Calculated properties

transition state of the gas-phase silylation Ni(dmap)2 + Si2H6 → Ni(SiH3)(dmap) + SiH3OCH(CH2N(CH3)2)(CH3), singlet path; dmap: 1-dimethylamino-2-propoxide by ωB97X-D3(BJ) (remark: spin-contaminated) => absolute frequency of the imaginary mode 112 cm⁻¹, Ni···Si separation in the additional bonding contact between the reactants 2.64 Å, Mayer bond order of the additional Ni–Si bond between the two reactants 0.22, Hirshfeld group charge Q of the atoms originating from the first reactant 0.25 e, magnitude of the summed atomic spin populations of the first reactant 0.11
Ni2Al3 [P-3m1], Na migration by the vacancy mechanism, on Al's site, paired with a vacancy of Al by optB86b-vdW on r2SCAN geometries (remark: not checked against measurements; an upper bound; activation energies built on it missed their lab check) => migration energy in the (001) plane 1.85 eV, upper bound on the 3D migration barrier 2.16 eV, energy of the highest solute–vacancy exchange transition state above the lowest-energy solute–vacancy pair 1.50 eV